Calculated properties

compound & space group & system & functional & result \\
\hline
Ba2ThCu2Se5 & C2/m & (010) surface, 8.4 Å film & MS-B86bl & VBM depth below vacuum 4.06 eV \\
Ni$_2$CuTe$_2$S$_4$ & No. 8 & - & HSE06+D3(BJ) & D(E) averaged from about 0.4 eV below to about 0.4 eV above E$_F$ 0.383 states/eV per atom \\
Zr6RhSb2 & P31m & - & r2SCAN+SOC & D(E) averaged from about 0.4 eV below to about 0.4 eV above E$_F$ 0.748 states/eV per atom \\
ScPdIn$_2$ (110) & No. 12 & 6.7-Å-thick slab & r2SCAN meta-GGA & specific surface energy 1.09 J m-2 \\